{"compound": "hexagonal WMoRu6", "space_group": "P-6m2", "method": "DFT (r2SCAN)", "lattice parameter along the a axis [angstrom]": 5.473, "unit-cell edge length c [angstrom]": 4.339}